DFT results

formula	system	theory	remark	net growth per cycle of niobium at a deposition temperature of 200 °C [atoms/nm²]	net growth per cycle of silicon at a deposition temperature of 200 °C [atoms/nm²]
thermal ALD of NbSi2 on Si-terminated NbSi2(10-12) from NbI5, then Si3H8	doses: 10 Pa for 2 s then 100 Pa for 10 s, with 5 s purges	a mean-field microkinetic model on optB88-vdW//rev-vdW-DF2 (worse than guessing on published processes)	this model missed its lab check; saturation is unsure, as dense layers rebuild the surface; etching; that may be false, as this functional puts deposition too far uphill; the amount may depend on the film's assumed reach; the outcome rests on a by-product's vapour pressure, which is very unsure	-5.0	-10